DFT results

LDA gives ZrO2 with the tetragonal P42/nmc structure (film constrained in plane to the (101) net of the polar phase, biaxially strained by +2%, in its own energetically favored orientation) (remark: not checked against measurements) a direction-averaged optical permittivity of 5.55.